DFT results

polar orthorhombic HfO2 [Pca21] was studied in MACE-MPA-0+D3(BJ) (machine-learned potential), where its energy difference ΔE with respect to the fluorite structure equals -40.72 meV atom⁻¹.